DFT results

monoclinic AgLa2OP2 in C2/m; r²SCAN; mean electron effective mass 0.32 m_e